According to ωB97M-V/C-PCM//B3LYP-D4 with no outer waters and a literature proton hydration energy, the aqueous equilibrium [Sn(H2PO4)(OH)3(H2O)2] ⇌ [Sn(HPO4)(OH)3(H2O)2]⁻ + H⁺ (ligand, in any protonation state: phosphate) (remark: the same calculation in ωB97M-V/SMD missed its lab check) has a pKa value at 25 °C of 0.0. According to LC-ωPBE-D3(BJ)/SMD//B3LYP-D4 with no outer waters and a literature proton hydration energy, the aqueous equilibrium [Ce(C6H4O2)2(H2O)4]⁻ ⇌ [Ce(C6H4O2)2(OH)(H2O)]²⁻ + 2 H2O + H⁺ (ligand, in any protonation state: catecholate) (remark: the same calculation in ωB97M-V/SMD missed its lab check; the method's mean absolute error on like measurements is 4.1 log units) has a pKa value at 25 °C of 12.8. According to ωB97M-V/SMD//B3LYP-D4 with 12 explicit outer waters, the aqueous equilibrium [Sc(SO4)(H2O)5]⁺ + H2O ⇌ [Sc(SO4)(OH)(H2O)5] + H⁺ (ligand, in any protonation state: sulfate) (remark: this method missed its lab check; the method's mean absolute error on like measurements is 1.6 log units) has a pKa value at 25 °C of 6.9 and a ΔG°_rxn(25 °C) of 39.5 kJ/mol. At the PBE0-D3(BJ)/SMD//B3LYP-D4 with no outer waters and a literature proton hydration energy level, the aqueous equilibrium [Zr(C2O4)(H2O)6]²⁺ ⇌ [Zr(C2O4)(OH)(H2O)4]⁺ + H2O + H⁺ (ligand, in any protonation state: oxalate) (remark: the same calculation in ωB97M-V/SMD missed its lab check; the method's mean absolute error on like measurements is 4.1 log units) shows a pKa value at 25 °C of -4.6. At the PBE0-D3(BJ)/SMD//B3LYP-D4 with 12 explicit outer waters level, the aqueous equilibrium [Ag(C3H3O4)(H2O)3] ⇌ [Ag(C3H2O4)(H2O)]⁻ + 2 H2O + H⁺ (ligand, in any protonation state: malonate) (remark: the same calculation in ωB97M-V/SMD missed its lab check; the method's mean absolute error on like measurements is 2.2 log units) shows a pKa value at 25 °C of 0.1. According to PBE0-D3(BJ)/SMD//B3LYP-D4 with 12 explicit outer waters, the dissociation of [Mn(C2HO4)(H2O)4]⁺ into [Mn(C2O4)(H2O)4] and H⁺ in aqueous solution (ligand, in any protonation state: oxalate) (remark: the same calculation in ωB97M-V/SMD missed its lab check; the method's mean absolute error on like measurements is 2.2 log units) has a pKa value at 25 °C of -1.8. At the ωB97M-V/C-PCM//B3LYP-D4 with no outer waters and a literature proton hydration energy level, [Ca(C2H6O7P2)(H2O)5](aq) + H2O ⇌ [Ca(C2H5O7P2)(H2O)6]⁻(aq) + H⁺(aq) (ligand, in any protonation state: 1-hydroxyethane-1,1-diphosphonate) (remark: the same calculation in ωB97M-V/SMD missed its lab check) shows a pKa value at 25 °C of 10.7. At the r2SCAN-D4/SMD//B3LYP-D4 with 12 explicit outer waters level, the reaction [Cr(H3SiO4)(H2O)5]²⁺ ⇌ [Cr(H3SiO4)(OH)(H2O)4]⁺ + H⁺ in aqueous solution (ligand, in any protonation state: silicate) (remark: the same calculation in ωB97M-V/SMD missed its lab check; the method's mean absolute error on like measurements is 2.6 log units) shows a pKa value at 25 °C of -0.8. At the PBE0-D3(BJ)/SMD//B3LYP-D4 with 12 explicit outer waters level, the ionization equilibrium [Sn(C2H6O7P2)(OH)(H2O)]⁻ ⇌ H⁺ + [Sn(C2H4O7P2)(H2O)2]²⁻ in water (ligand, in any protonation state: 1-hydroxyethane-1,1-diphosphonate) (remark: the same calculation in ωB97M-V/SMD missed its lab check; the method's mean absolute error on like measurements is 2.2 log units) shows a pKa value at 25 °C of -1.4. According to PBE0-D3(BJ)/SMD//B3LYP-D4 with no outer waters and a literature proton hydration energy, the aqueous equilibrium [Ca(HSO4)(H2O)7]⁺ ⇌ [Ca(SO4)(H2O)7] + H⁺ (ligand, in any protonation state: sulfate) (remark: the same calculation in ωB97M-V/SMD missed its lab check; the method's mean absolute error on like measurements is 4.1 log units) has a pKa value at 25 °C of 3.1. According to ωB97M-V/SMD//B3LYP-D4 with no outer waters and a literature proton hydration energy, the loss of H⁺ and H2O from [Sr(C4H5O6)(H2O)7]⁺ to give [Sr(C4H4O6)(H2O)6] in water (ligand, in any protonation state: L-tartrate) (remark: this method missed its lab check; the method's mean absolute error on like measurements is 4.1 log units) has a pKa value at 25 °C of 1.0 and a ΔG°_rxn(25 °C) of 5.8 kJ/mol. At the PBE0-D3(BJ)/SMD//B3LYP-D4 with 12 explicit outer waters level, the dissociation of [Mn(HSO4)(H2O)5]⁺ into [Mn(SO4)(H2O)5] and H⁺ in aqueous solution (ligand, in any protonation state: sulfate) (remark: the same calculation in ωB97M-V/SMD missed its lab check; the method's mean absolute error on like measurements is 2.2 log units) shows a pKa value at 25 °C of -0.5. At the DLPNO-CCSD(T)/CBS//B3LYP-D4 plus ωB97M-V/SMD solvation with no outer waters and a literature proton hydration energy level, the solution equilibrium [Ru(C2H7NO)(H2O)4]^2+ + H2O <=> [Ru(C2H7NO)(OH)(H2O)4]^+ + H^+ (water as solvent) (ligand, in any protonation state: ethanolamine) (remark: the same calculation in ωB97M-V/SMD missed its lab check; the method's mean absolute error on like measurements is 4.4 log units) shows a pKa value at 25 °C of 13.3. According to ωB97M-V/C-PCM//B3LYP-D4 with no outer waters and a literature proton hydration energy, the dissociation of [Sc(C2O4)(H2O)5]⁺ into [Sc(C2O4)(OH)(H2O)4] and H⁺ in aqueous solution (ligand, in any protonation state: oxalate) (remark: the same calculation in ωB97M-V/SMD missed its lab check) has a pKa value at 25 °C of 0.1. According to r2SCAN-D4/SMD//B3LYP-D4 with 12 explicit outer waters, the reaction [Y(C5H7O2)(H2O)6]²⁺ ⇌ [Y(C5H7O2)(OH)(H2O)5]⁺ + H⁺ in aqueous solution (ligand, in any protonation state: acetylacetonate) (remark: the same calculation in ωB97M-V/SMD missed its lab check; the method's mean absolute error on like measurements is 2.6 log units) has a pKa value at 25 °C of 4.7. According to ωB97M-V/SMD//B3LYP-D4 with no outer waters and a literature proton hydration energy, the aqueous equilibrium [Ba(H2PO4)(H2O)8]⁺ ⇌ [Ba(HPO4)(H2O)7] + H2O + H⁺ (ligand, in any protonation state: phosphate) (remark: this method missed its lab check; the method's mean absolute error on like measurements is 4.1 log units) has a pKa value at 25 °C of 2.2 and a ΔG°_rxn(25 °C) of 12.8 kJ/mol. At the ωB97M-V/SMD//B3LYP-D4 with no outer waters and a literature proton hydration energy level, the aqueous equilibrium [La(C2HO4)(H2O)7]²⁺ ⇌ [La(C2O4)(H2O)7]⁺ + H⁺ (ligand, in any protonation state: oxalate) (remark: this method missed its lab check; the method's mean absolute error on like measurements is 4.1 log units) shows a pKa value at 25 °C of -1.2 and a ΔG°_rxn(25 °C) of -7.0 kJ/mol. According to DLPNO-CCSD(T)/CBS//B3LYP-D4 plus ωB97M-V/SMD solvation with no outer waters and a literature proton hydration energy, the dissociation of aqueous [B(C6H6O7)(OH)(H2O)] into [B(C6H5O7)(OH)]⁻, H⁺ and H2O (ligand, in any protonation state: citrate) (remark: the same calculation in ωB97M-V/SMD missed its lab check; the method's mean absolute error on like measurements is 4.4 log units) has a pKa value at 25 °C of -4.8. At the ωB97M-V/SMD//B3LYP-D4 with 12 explicit outer waters level, the reaction [Cu(C3H4N2)2(H2O)3]²⁺ ⇌ [Cu(C3H4N2)2(OH)(H2O)2]⁺ + H⁺ in aqueous solution (ligand, in any protonation state: imidazole) (remark: this method missed its lab check; the method's mean absolute error on like measurements is 1.6 log units) shows a pKa value at 25 °C of 7.4 and a ΔG°_rxn(25 °C) of 42.3 kJ/mol. According to ωB97M-V/SMD//B3LYP-D4 with no outer waters and a literature proton hydration energy, the solution-phase equilibrium [Sn(C2H8NO)(OH)(H2O)3]²⁺ ⇌ [Sn(C2H7NO)(OH)(H2O)]⁺ + H⁺ + 2 H2O (solvent: water) (ligand, in any protonation state: ethanolamine) (remark: this method missed its lab check; the method's mean absolute error on like measurements is 4.1 log units) has a pKa value at 25 °C of -2.4 and a ΔG°_rxn(25 °C) of -13.6 kJ/mol. According to DLPNO-CCSD(T)/CBS//B3LYP-D4 plus ωB97M-V/SMD solvation with no outer waters and a literature proton hydration energy, the solution-phase equilibrium [Sn(C2H9N2)(OH)(H2O)3]²⁺ ⇌ [Sn(C2H8N2)(OH)]⁺ + H⁺ + 3 H2O (solvent: water) (ligand, in any protonation state: ethylenediamine) (remark: the same calculation in ωB97M-V/SMD missed its lab check; the method's mean absolute error on like measurements is 4.4 log units) has a pKa value at 25 °C of -5.2. According to LC-ωPBE-D3(BJ)/SMD//B3LYP-D4 with no outer waters and a literature proton hydration energy, the reaction [La(C4H5O6)(H2O)7]²⁺ ⇌ [La(C4H4O6)(H2O)7]⁺ + H⁺ in aqueous solution (ligand, in any protonation state: L-tartrate) (remark: the same calculation in ωB97M-V/SMD missed its lab check; the method's mean absolute error on like measurements is 4.1 log units) has a pKa value at 25 °C of 1.2. According to LC-ωPBE-D3(BJ)/SMD//B3LYP-D4 with no outer waters and a literature proton hydration energy, the dissociation of [Mg(C2H4NO2)(H2O)4]⁺ into [Mg(C2H4NO2)(OH)(H2O)3] and H⁺ in aqueous solution (ligand, in any protonation state: glycinate) (remark: the same calculation in ωB97M-V/SMD missed its lab check; the method's mean absolute error on like measurements is 4.1 log units) has a pKa value at 25 °C of 15.7. According to DLPNO-CCSD(T)/CBS//B3LYP-D4 plus ωB97M-V/SMD solvation with no outer waters and a literature proton hydration energy, the protolytic equilibrium [ScF3(H2O)3] ⇌ [ScF3(OH)(H2O)2]⁻ + H⁺ in aqueous medium (remark: the same calculation in ωB97M-V/SMD missed its lab check; the method's mean absolute error on like measurements is 4.4 log units) has a pKa value at 25 °C of 10.9. At the ωB97M-V/SMD//B3LYP-D4 with 12 explicit outer waters level, H⁺ release from aqueous [Ce(H2PO4)2(H2O)6]⁺ yielding dissolved [Ce(HPO4)(H2PO4)(H2O)4] plus 2 H2O (ligand, in any protonation state: phosphate) (remark: this method missed its lab check; the method's mean absolute error on like measurements is 1.6 log units) shows a pKa value at 25 °C of 10.5 and a ΔG°_rxn(25 °C) of 59.7 kJ/mol. At the DLPNO-CCSD(T)/CBS//B3LYP-D4 plus ωB97M-V/SMD solvation with no outer waters and a literature proton hydration energy level, the dissociation of [Y(C3H2O4)(H2O)5]⁺ into [Y(C3H2O4)(OH)(H2O)4] and H⁺ in aqueous solution (ligand, in any protonation state: malonate) (remark: the same calculation in ωB97M-V/SMD missed its lab check; the method's mean absolute error on like measurements is 4.4 log units) shows a pKa value at 25 °C of 10.8. At the ωB97M-V/SMD//B3LYP-D4 with 12 explicit outer waters level, the dissociation of [Bi(C6H4O2)(H2O)3]⁺ into [Bi(C6H4O2)(OH)(H2O)2] and H⁺ in aqueous solution (ligand, in any protonation state: catecholate) (remark: this method missed its lab check; the method's mean absolute error on like measurements is 1.6 log units) shows a pKa value at 25 °C of 3.6 and a ΔG°_rxn(25 °C) of 20.3 kJ/mol. At the r2SCAN-D4/SMD//B3LYP-D4 with no outer waters and a literature proton hydration energy level, the aqueous equilibrium [ScCl(H2O)5]²⁺ ⇌ [ScCl(OH)(H2O)4]⁺ + H⁺ (remark: the same calculation in ωB97M-V/SMD missed its lab check; the method's mean absolute error on like measurements is 4.0 log units) shows a pKa value at 25 °C of -0.3. According to PBE0-D3(BJ)/SMD//B3LYP-D4 with 12 explicit outer waters, the reaction [Hg(SO4)(H2O)5] ⇌ [Hg(SO4)(OH)(H2O)2]⁻ + 2 H2O + H⁺ in aqueous solution (ligand, in any protonation state: sulfate) (remark: the same calculation in ωB97M-V/SMD missed its lab check; the method's mean absolute error on like measurements is 2.2 log units) has a pKa value at 25 °C of 0.9. At the ωB97M-V/SMD//B3LYP-D4 with no outer waters and a literature proton hydration energy level, the protolytic equilibrium [Sn(C6H6O7)(H2O)] ⇌ [Sn(C6H5O7)(H2O)]⁻ + H⁺ in aqueous medium (ligand, in any protonation state: citrate) (remark: this method missed its lab check; the method's mean absolute error on like measurements is 4.1 log units) shows a pKa value at 25 °C of -0.4 and a ΔG°_rxn(25 °C) of -2.3 kJ/mol. According to PBE0-D3(BJ)/SMD//B3LYP-D4 with 12 explicit outer waters, the solution equilibrium [Ca(C2H4NO2)(H2O)5]^+ + H2O <=> [Ca(C2H4NO2)(OH)(H2O)5] + H^+ (water as solvent) (ligand, in any protonation state: glycinate) (remark: the same calculation in ωB97M-V/SMD missed its lab check; the method's mean absolute error on like measurements is 2.2 log units) has a pKa value at 25 °C of 11.8. At the ωB97M-V/C-PCM//B3LYP-D4 with no outer waters and a literature proton hydration energy level, the aqueous equilibrium [Au(C3H3O4)(H2O)] ⇌ [Au(C3H3O4)(OH)]⁻ + H⁺ (ligand, in any protonation state: malonate) (remark: the same calculation in ωB97M-V/SMD missed its lab check) shows a pKa value at 25 °C of 3.2.